First-principles data

We ran transition-state theory on RPBE//r2SCAN+rVV10 on the reaction Si-H* + MoO2Cl2 → Si-MoO2Cl* + HCl (ligand exchange on a hydrogen-ended surface) on Si(110) with each top-layer Si atom bearing one H (1.25 nm² surface cell) (remark: not checked against measurements) and found that its log10 of the reaction rate per free site in s⁻¹ from the gas at 1 Torr and 100 °C is -33.1, its log10 of the reaction rate per free site in s⁻¹ from the gas at 1 Torr and 200 °C is -25.9, its log10 of the reaction rate per free site in s⁻¹ from the gas at 1 Torr and 300 °C is -21.2 and its log10 of the reaction rate per free site in s⁻¹ from the gas at 1 Torr and 400 °C is -17.8.

When the etch step (*O)2Si(OH)2 + HCOOH(g) → (*O)Si(OCHO)(OH)2 + *OH (HCOOH breaking the Si-O back bond) on α-quartz SiO2(0001) slab at a geminal hydroxyl coverage of 9.7 OH/nm² (1.44 nm² surface cell) is calculated with transition-state theory on HSE06-D3(BJ)//r2SCAN+rVV10 (remark: r2SCAN+rVV10 missed its lab check on barriers), the log10 of the reaction rate per free site in s⁻¹ from the gas phase at 1 Torr and 25 °C is -29.4, the log10 of the reaction rate per free site in s⁻¹ from the gas phase at 1 Torr and 250 °C is -16.8, the log10 of the reaction rate per free site in s⁻¹ from the gas phase at 1 Torr and 600 °C is -9.9, the log base 10 of the per-second reaction rate constant of the adsorbed species at 25 °C is -27.3, the log base 10 of the per-second reaction rate constant of the adsorbed species at 250 °C is -10.7 and the log base 10 of the per-second reaction rate constant of the adsorbed species at 600 °C is -1.9.